DFT results

Within SevenNet-l3i5 (machine-learned potential), GdCoGe₃ in I4mm, no. 107 is found to have a lowest optical phonon at the zone centre (negative if imaginary) of 73.47 cm⁻¹.